When the Pt_i defect in 4H-carborundum (4H polytype, charge -1, spin 1/2, about C1 symmetry, nucleus: Si with 2 C at 1.81 to 1.85 Å, 1 Pt at 2.13 Å and 2 Si at 2.54 to 2.57 Å, with the most spin) is calculated with DD-PBE0 on HSE06 geometries, the Voronoi spin population of the atom is 0.318 electrons.

When Al on Hf's site next to Y on Zr's site in HfZrO4 (Pc) (polar orthorhombic phase, Hf and Zr in alternate (001) planes, charge -1, spin 1/2, about C1 symmetry, nucleus: Hf with 7 O at 2.02 to 2.37 Å, 2.37 Å from the atom with the most spin) is calculated with r2SCAN on HSE06 geometries (remark: this charge is never the stable one), the Voronoi spin population of the atom is -0.010 electrons.

When Nb_Hf–H_i in monoclinic hafnium dioxide (P21/c) (charge -1, spin 1/2, about C1 symmetry, nucleus: Nb with 1 H at 1.76 Å and 7 O at 2.08 to 2.32 Å, part of the defect and with the most spin) is calculated with PBEsol on HSE06 geometries, the Voronoi spin population of the atom is 0.699 electrons.

When B_Si–B_Si in hafnium orthosilicate (HfSiO4) (I41/amd) (charge -1, spin 1/2, about C1 symmetry, nucleus: Si with 4 O at 1.62 to 1.63 Å, 3.21 Å from the atom with the most spin) is calculated with DD-PBE0 on HSE06 geometries (remark: this charge is never the stable one), the Voronoi spin population of the atom is 0.000 electrons.

When Pt_Si–Sn_Si in diamond cubic elemental silicon (charge +1, spin 1/2, about Cs symmetry, nucleus: Si with 3 Si at 2.33 to 2.36 Å and 1 Sn at 2.55 Å, 6.22 Å from the atom with the most spin) is calculated with HSE06, the Voronoi spin population of the atom is 0.032 electrons, the net s-electron spin within the atom's projector augmented-wave sphere is 0.001 electrons and the l = 1 component of the spin population in the atom's PAW sphere is 0.014 electrons.

We ran PBEsol on HSE06 geometries on the Ni_La defect in A-type lanthanum(III) oxide (charge +1, spin 2, about Cs symmetry, nucleus: La with 7 O at 2.35 to 2.79 Å, 3.93 Å from the atom with the most spin, mean of 2 alike) (remark: a lower, rearranged state exists) and found that its Voronoi spin population of the atom is 0.008 electrons.

When Ge on Si's site next to Mg on Si's site in beta-Si3N4 (P63/m) (charge -1, spin 1/2, about Cs symmetry, nucleus: Si with 4 N at 1.72 to 1.73 Å, 1.73 Å from the atom with the most spin) is calculated with r2SCAN on HSE06 geometries, the Voronoi spin population of the atom is 0.002 electrons.

When Si on Zr's site next to a vacancy of O in monoclinic ZrO2 (P21/c) (charge +1, spin 1/2, on the O site with 3 Zr at a mean 2.09 Å, about C1 symmetry, nucleus: Zr with 6 O at 2.04 to 2.35 Å, 3.82 Å from the atom with the most spin) is calculated with r2SCAN on HSE06 geometries (remark: this charge is never the stable one), the Voronoi spin population of the atom is 0.322 electrons.

We ran r2SCAN on HSE06 geometries on interstitial Fe in zinc-blende GaAs (F-43m) (charge +1, spin 3/2, about C3v symmetry, nucleus: Ga with 4 As at 2.39 to 2.50 Å and 1 Fe at 2.62 Å, 2.62 Å from the atom with the most spin) and found that its Voronoi spin population of the atom is 0.000 electrons.

We ran PBEsol on HSE06 geometries on Te_P–v_Ga in cubic gallium(III) phosphide (charge -1, spin 1/2, about Cs symmetry, nucleus: P with 3 Ga at 2.35 Å, with the most spin) and found that its Voronoi spin population of the atom is 0.449 electrons.

When N_O–N_O in rutile stannic oxide (P42/mnm) (charge +1, spin 1/2, about C1 symmetry, nucleus: Sn with 5 O at 2.05 to 2.07 Å and 1 N at 2.23 Å, 3.24 Å from the atom with the most spin) is calculated with r2SCAN on HSE06 geometries (remark: this charge is never the stable one), the Voronoi spin population of the atom is 0.029 electrons.

We ran DD-PBE0 on HSE06 geometries on Mg on Ge's site in diamond-cubic Ge (Fd-3m) (at the measured lattice, charge -1, spin 1/2, about Cs symmetry, nucleus: Ge with 4 Ge at 2.42 to 2.46 Å, 2.42 Å from the atom with the most spin, mean of 2 alike) (remark: not fully relaxed; probably depends on the cell's size; sensitive to the k-mesh) and found that its Voronoi spin population of the atom is 0.021 electrons.

When vanadium (V, which isn't a vacancy) on In's site in bixbyite In2O3 (Ia-3) (charge 0, spin 1, on the In site with 6 O at a mean 2.19 Å, about C2 symmetry, nucleus: In with 6 O at 2.14 to 2.23 Å, 3.33 Å from the atom with the most spin, mean of 2 alike) is calculated with HSE06, the Voronoi spin population of the atom is 0.005 electrons, the net s-electron spin within the atom's projector augmented-wave sphere is 0.004 electrons and the l = 1 component of the spin population in the atom's PAW sphere is 0.002 electrons.